Computed values

When a free-standing (011) film of 8 cation layers cut from polar orthorhombic (Pca21) Hf0.5Zr0.5O2 (polar axis c, Hf and Zr in alternate planes, with 1 × (O replaced by NH) on each face per 37 Å² cell) is calculated with one-shot HSE06 on r²SCAN+rVV10 orbitals and geometries (remark: not checked against measurements; includes the effect of the field from its faces' net charge; the bare film is only metastable; it may have no barrier to the lower form; only metastable), the reaction energy relative to the bare film per O replaced by NH, with NH3 consumed and H2O released (negative if favorable) is 1.020 eV.
We ran PBEsol on r²SCAN+rVV10 geometries on a freestanding (101)-oriented ZrO2 thin film 8 cation layers thick, cut from the ferroelectric orthorhombic Pca2_1 phase (polar c axis, coverage of 1 H2O per 37 Å² on each face) (remark: the same calculation in r2SCAN+rVV10 missed its lab check; includes the effect of the field from its faces' net charge; the bare film is only metastable; it may have no barrier to the lower form; only metastable) and found that its energy of adsorption on the initially bare film, per H2O (negative when energetically favoured) is -1.998 eV.
When a freestanding (001)-oriented monoclinic HfO2 (P21/c) thin film with a thickness of 2 cation layers (with 2 adsorbed H2O per face in a 26 Å² surface unit cell) is calculated with PBEsol on r²SCAN+rVV10 geometries (remark: the same calculation in r2SCAN+rVV10 missed its lab check; the bare film is only metastable), the energy of adsorption on the initially bare film, per H2O (negative when energetically favoured) is -1.683 eV.
When a free-standing (0001) film of 6 cation layers cut from wurtzite (P63mc) AlN (2×2 cell, with 1 × (OH⁻ added on the positive face and H⁺ added on the negative face) per 33 Å² cell) is calculated with r²SCAN+rVV10 (remark: not checked against measurements; unsure, as the film's gap is nearly or fully closed in r2SCAN+rVV10; includes the effect of the field from its faces' net charge; the bare film is only metastable; it may have no barrier to the lower form; only metastable), the H2O uptake energy of the bare film, normalised to the number of charge pairs placed on its faces (negative if favourable) is -6.370 eV.